Simulation summary

DFT (LDA) predicts that a Se substitutional on Bi in In3AlAs3Bi (space group Amm2, no. 38) (site fraction 1/4) has an energy of substitution of -1.3 eV.

MACE-MPA-0 (machine-learned potential) predicts that neutral Se on the S site in a sheet of HfSSe (36-atom host supercell, chemical potentials taken from the elemental phases) has an E_form of 0.3 eV.

HSE06@PBE predicts that GaInP2 (space group Pmn21, no. 31) has a calculated E_gap of 1.5 eV. Experimentally, Ga0.5In0.5P (alloy, F-43m) has a band gap of 1.9 eV (298 K, direct, random alloy (disordered Ga/In)).

RPBE+D3 gives AlInCu2O4(11-20) surface (space group R-3m, no. 166) (4.6-Å-thick slab) an E_vac − E_CBM of 3.9 eV.

DFT-PBE gives the (110) surface of zinc-blende HgSe (space group F-43m) (6.7 Å film) an E_vac − E_CBM of 4.7 eV.

DFT-PBE gives BaSi(001) surface (space group Cmcm, no. 63) (12.5-Å-thick slab) a surface energy per unit area of 0.5 J/m^2.

PET-OMat-S+D3(BJ) (machine-learned potential) predicts that In2PSb(11-20) surface (space group P3m1, no. 156) (6.7-Å-thick slab) has a surface energy per unit area of 0.5 J/m^2.

DFT-PBEsol gives tetragonal MoO2(001) surface (7.9-Å-thick slab) (remark: doubtful: the cells may differ in a second way, such as a distortion that only some of them made, so their differences needn't come from the stated change) a magnetic moment of 0.0 Bohr magnetons per atom.